Simulation summary

We ran WC on Sr₃GaO (Pm3̄m, No. 221) and found that its DOS near EF (about ±0.4 eV) is 0.701 states/eV per atom.

When Hf₃TaS₂Se₆ (P2/m, No. 10) is calculated with DFT-LDA, the DOS near EF (about ±0.4 eV) is 0.315 states/eV per atom.

When delafossite YbAgO₂ is calculated with HSE, the DOS near EF (about ±0.4 eV) is 0.638 states/eV per atom.

We ran GGA-PBEsol on a Co_Cr center in TaCrB₄ (P6/mmm, No. 191) (1 of 4 replaced) and found that its DOS near EF (about ±0.4 eV) is 0.414 states/eV per atom, its spin polarization P close to the Fermi level is 13.38 %, its total magnetization of the cell is 6.046 μ_B and its largest single-site spin moment (m_max) is 1.657 μ_B.